First-principles data

Ca3 Nb2 O8 Sr3 (Fmmm)
functional: DFT (PBE)
remark: doubtful: it includes the strain energy of another functional's geometry
E_mix (ref. Ca3NbO4 and Sr3NbO4, both Pm-3m): 29.54 meV/atom

Ca1 Nb2 O8 Sr5 (I4/mmm)
functional: DFT (r2SCAN)
remark: doubtful: the cell and its end members may not have kept one structure
E_mix (ref. Ca3NbO4 and Sr3NbO4, both Pm-3m): 11.10 meV/atom